DFT results

Compound; Space group; Case; Theory; Remark; Result
Sr₂SnO₄; P4₂/ncm; positive charge carriers (holes); r²SCAN with spin–orbit coupling; The holes are so heavy that they may hop rather than move in bands, which the calculation assumes; "Seebeck coefficient at 300 K (doping 1e+18 per cm³) 726 μV/K; Seebeck coefficient at 300 K (doping 1e+19 per cm³) 528 μV/K; Seebeck coefficient at 300 K (doping 1e+20 per cm³) 335 μV/K; Seebeck coefficient at 300 K (doping 1e+21 per cm³) 162 μV/K"
Al₂Se₃; Imm2; -; r²SCAN+rVV10; -; "highest phonon frequency 449 cm-1; highest longitudinal phonon frequency at gamma 445 cm-1; mean phonon frequency 213 cm-1; Debye temperature of the mean phonon frequency 408 K; widest phonon gap 75 cm-1; zero point energy 39.5 meV/atom"
PaPt3; P63/mmc; -; PBEsol with spin–orbit coupling; -; "plasma energy 3.1 eV; root mean square Fermi speed 0.36 ×10⁶ m/s; states of both spins at Fermi level 0.50 per eV per atom; electron phonon coupling lambda 0.30; transport electron phonon coupling 0.29; phonon energy below which half of the transport coupling lies 9.8 meV"
CaBi2O4; C2/m; -; r²SCAN+rVV10; -; "vibrational free energy (50 K) 50 meV/atom; vibrational free energy (100 K) 47 meV/atom; vibrational free energy (200 K) 33 meV/atom; vibrational free energy (298 K) 10 meV/atom; vibrational free energy (600 K) -100 meV/atom; vibrational free energy (1000 K) -302 meV/atom"
ZnBeS₂; Pmn2₁; at 300 K; DFT (r2SCAN); -; "frequency below which heat is carried in 100 nm grains (50%) 84 cm-1; frequency below which heat is carried in 100 nm grains (90%) 227 cm-1"
PtSeS; P3m1; at 600 K; r²SCAN+rVV10; -; "median speed (heat carriers along the worst direction) 0.85 km/s; median lifetime (heat carriers along the worst direction) 27 ps"
ReBr₃; R-3m; -; r²SCAN+rVV10; -; "vibrational free energy (50 K) 26 meV/atom; vibrational free energy (100 K) 20 meV/atom; vibrational free energy (200 K) -3 meV/atom; vibrational free energy (298 K) -38 meV/atom; vibrational free energy (600 K) -188 meV/atom; vibrational free energy (1000 K) -447 meV/atom"
rhombohedral BaTiO₃; R3m; positive charge carriers (holes); PBEsol on HSE06 bands with spin–orbit coupling; At their thermal speed the carriers would travel less than 0.5 nm between collisions, so transport in bands, which the calculation assumes, doesn't hold; "conductivity mass at 300 K (a) 2.1 m_e; conductivity mass at 300 K (c) 2.0 m_e"